First-principles data

* intermetallic ZrPtPdIn (space group F-43m): r2SCAN meta-GGA formation energy per atom -0.87 eV per atom
* MgHf2B6 (magnesium hafnium boride) (space group P6/mmm): PET-MAD-S 1.6 (machine-learned potential) formation energy per atom -0.78 eV per atom